Computed values

transition-state theory on HSE06-D3(BJ)//r2SCAN+rVV10 predicts that the reaction Ru(EtCp)2 → C14H17Ru* + H* (by C-H scission, and then H2O leaves to the gas; Ru(EtCp)2 = bis(ethylcyclopentadienyl)ruthenium) at a full inhibitor layer of aniline (bound by aniline + OH* → C6H6N* + H2O; 4.2 per nm²), less one molecule per cell, on Cu2O(100) with 5.6 bridging OH per nm² (a model of copper's native oxide) (1.43 nm² cell, gas at 10 Pa) (remark: not checked against measurements; an unconfirmed saddle; with estimated vibrations) has a log10 of the net rate per site in s⁻¹, ignoring competing reactions (150 °C) of -14.4, a log10 of the net rate per site in s⁻¹, ignoring competing reactions (250 °C) of -11.2 and a log10 of the net rate per site in s⁻¹, ignoring competing reactions (350 °C) of -8.9.
transition-state theory on HSE06//r2SCAN+rVV10 with r2SCAN+rVV10's prefactor gives an isolated In atom on H–Si(111) with one H bonded to every outermost Si atom (remark: the same calculation in r2SCAN+rVV10 missed its lab check on barriers; a lower site between the capping atoms may have been missed; the program warned about an electronic state) a rate per path of hopping in the easiest direction (25 °C) of 7.9e+09 s⁻¹ and a rate per path of hopping in the easiest direction (100 °C) of 2e+10 s⁻¹.
r2SCAN ΔSCF gives an In atom (neighbours O at 2.10, 2.11, 2.14 and 2.15 Å; H at 1.86 Å; nearest metal Zn at 3.03 Å; 1.86 Å from the defect) at interstitial H (charge -1; as H on metal; nearest metals In at 1.9 Å, In at 2.3 Å, Ga at 3.2 Å, In at 3.2 Å and In at 3.3 Å) in InGaZnO₄ (amorphous, low density, 5.53 g/cm³) (remark: not checked against measurements; a learned potential made the glass; usually not the lowest form at this charge; without the cell's charged background, about 0.2 eV higher per unit of positive charge) a core-level In 3d binding-energy shift (relative to its element's mean in the defect-free film) of -0.68 eV.
r2SCAN on r2SCAN+rVV10 geometries gives one NH3 molecule in amorphous SiO2 (at one cell's bottleneck, in a ring of 12 Si and 12 O atoms, centred 2.2 Å from the nearest atom of the undisturbed glass, closest contact H to O 2.10 Å) (remark: not checked against measurements; a learned potential made the glass; a lower path may be missing) a barrier to permeation (highest point of the easiest path through the glass, relative to the free gas) of 0.69 eV and a barrier to diffusion (highest point of the easiest path through the glass, relative to the lowest site) of 1.21 eV.
RPBE//rev-vdW-DF2 predicts that Ir(111) with an adlayer of Zn atoms (simulation cell of 1.03 nm² in the surface plane) (remark: not checked against measurements) has a mean adsorption energy per adsorbate (negative if bound) (1.0 per nm²) of -1.26 eV, a mean adsorption energy per adsorbate (negative if bound) (15.5 per nm²) of -1.45 eV and a mean adsorption energy per adsorbate (negative if bound) (18.4 per nm²) of -1.14 eV.
r2SCAN ΔSCF gives an O atom (neighbours Zn at 1.99 Å (which has 4 O), Zn at 2.03 Å (4 O), Zn at 2.06 Å (3 O), Zn at 2.15 Å (4 O), Zn at 2.41 Å (4 O); 3.36 Å from the defect) at an O vacancy holding one H (charge +1; as H on metal; the missing O was bonded to 4 Zn; nearest metals Zn at 2.0 Å, Zn at 2.1 Å, Zn at 2.2 Å, Zn at 2.6 Å and Zn at 3.6 Å) in amorphous In-Zn mixed oxide with a molar In-to-Zn ratio of 1:5 (remark: not checked against measurements; a learned potential made the glass; includes a lasting rearrangement of the glass; without the cell's charged background, about 0.2 eV higher per unit of positive charge) a core-level O 1s binding-energy shift (relative to its element's mean in the defect-free film) of 0.16 eV.
ωB97M-V/SMD//B3LYP-D4 with no outer waters gives the aqueous [GaCl₅]²⁻ ion (triangular bipyramid, multiplicity 1) a HOMO energy of -9.205 eV, a LUMO energy (may be a diffuse state) of 0.462 eV, a continuum solvation energy of -685.3 kJ/mol and a dipole moment (about the center of mass) of 0.01 D.
r²SCAN predicts that AlN (wurtzite), La content 8.33% of cation sites (zero external stress, random alloy modelled by one Al₄₄La₄N₄₈ SQS, no domain walls) (remark: not checked against measurements) has an elastic constant C11 of 336 GPa, an elastic constant C12 of 134 GPa, an elastic constant C13 of 106 GPa, an elastic constant C33 of 336 GPa and an elastic constant C44 of 98 GPa.
PBE0-D3(BJ)/SMD//B3LYP-D4 predicts that the aqueous scission of the germanium–oxygen bond in GeCl(OH)₂-OGeH₃ (a molecular model for GeO₂) by HF in the presence of H₃O⁺ (1 M pre-complexed etchant, +3 explicit H2O, associative route) (remark: this method missed its lab check) has a Gibbs energy barrier at 25 °C (largest rise from the reactants or any minimum reached first) of 41.3 kJ/mol and a log10 of the Eyring rate per bond in s⁻¹ (25 °C, 1 mol/L of preassociated etchant) of 5.6.
r2SCAN+rVV10//rev-vdW-DF2 predicts that cyclo[CH₂CH₂CH₂CH₂CH₂CH]* on Pt(111) (remark: the same calculation in rev-vdW-DF2 missed its lab check) has a formation energy (against CH4(g) and H2(g)) of 3.73 eV.
a collision-limit estimate on ωB97M(2)//PBE0-D3(BJ) predicts that the gas-phase reaction HfI3 → HfI2 + I (remark: not checked against measurements) has a log10 of an upper bound on the high-pressure rate constant in s⁻¹ (200 °C) of -23.7, a log10 of an upper bound on the high-pressure rate constant in s⁻¹ (300 °C) of -16.9 and a log10 of an upper bound on the high-pressure rate constant in s⁻¹ (400 °C) of -12.1.
HSE06 gives P_In defect near the interface between Al₂O₃ and In-terminated InP(001) (0.9 Å into the InP from interface 1, the upper cation-terminated (001) face of InP against Al2O3, at a site bonded to 3 O + 2 P, Fermi level at the VBM of InP, against black P and tetragonal In) (remark: one site in one model; a hybrid's energy for a metal is a doubtful reference; not checked against measurements) a formation energy (charge 0) of 2.76 eV and a formation energy (charge -1) of 3.85 eV.